the B1 BaSe (001) surface (film 13.3 angstroms in thickness) was studied in r²SCAN, where its ionization potential equals 4.43 eV. Experimentally, BaSe (cubic, Fm-3m) has an ionisation energy of 4.7 eV (298 K, photoelectric threshold). A 2D form of orthorhombic AlOCl (Pmmn, no. 59) (1 monolayer) was studied in optB86b-vdW, where its ionization potential equals 7.94 eV. A sheet of Ga6SeS5 (Cm) (1 layer) was studied in PBE+D3(BJ) (remark: doubtful), where its ionization potential equals 6.23 eV. Within PBEsol+D3, the orthorhombic Mg$_2$SnO$_4$ (100) surface (Pbam, no. 55) (film 7.8 angstroms in thickness) is found to have an ionization potential of 6.46 eV. the c-BAs (110) surface (film 10.2 angstroms in thickness) was studied in LDA, where its ionization potential equals 5.32 eV. The (110) surface of ThCl4 (I41/amd) (17.9 Å film) was studied in rev-vdW-DF2, where its ionization potential equals 8.29 eV. the monoclinic SnGeSb$_2$Te$_5$ (010) surface (Cm, no. 8) (film 6.2 angstroms in thickness) was studied in HSE, where its ionization potential equals 4.80 eV. Within LDA, the tetragonal ordered Sc$_{0.5}$In$_{0.5}$N (110) surface (P4/mmm, no. 123) (film 9.1 angstroms in thickness) is found to have an ionization potential of 4.07 eV. Within GGA-PBE, the trigonal YScAlN$_3$ (11$\bar{2}$0) surface (P3m1, no. 156) (film 6.3 angstroms in thickness) is found to have an ionization potential of 3.30 eV. The (10-10) surface of GaVC2 (P63mc) (14.3 Å film) was studied in GGA-PBE, where its ionization potential equals 3.91 eV. Within GGA-PBEsol, the monoclinic Ba$_2$LaNbO$_6$ (010) surface (C2/m, no. 12) (film 9.2 angstroms in thickness) is found to have an ionization potential of 4.85 eV. Within HSE06@PBE, the wurtzite AlAs (10$\bar{1}$0) surface (P6$_3$mc, no. 186) (film 10.4 angstroms in thickness) is found to have an ionization potential of 5.76 eV. Experimentally, AlAs (F-43m) has an ionisation energy of 6 eV. Within HSEsol, a Cr$_{\mathrm{W}}$ center in a sheet of WSSe (25% Cr-doped) (remark: doubtful) is found to have an ionization potential of 5.55 eV. Within GGA-PBE, the (11-20) surface of CdSnPBi (R3m) (4.5 Å film) is found to have an ionization potential of 4.84 eV. the phenacite-type Ge$_3$N$_4$ (0001) surface (film 7.8 angstroms in thickness) was studied in PBE+D3, where its ionization potential equals 5.93 eV. Within PW91, the orthorhombic InGa$_2$N$_3$ (100) surface (Cmc2$_1$, no. 36) (film 5.0 angstroms in thickness) is found to have an ionization potential of 5.87 eV.